Simulation summary

According to DFT (r2SCAN), a Ga atom (with a share of the trapped electrons; neighbours O at 1.86, 1.89 and 1.91 Å; nearest metal Ga at 2.53 Å; 1.38 Å from the defect) at an O vacancy (charge 0; the missing O was bonded to 2 Ga and 1 Zn; nearest metals Ga at 1.4 Å, Ga at 1.5 Å, Zn at 2.8 Å, In at 2.9 Å and In at 3.4 Å) in amorphous InGaZnO4 (remark: a learned potential made the glass; includes a lasting rearrangement of the glass) has a gain of s electrons in the atom's sphere (relative to the same atom without the defect) of 0.09.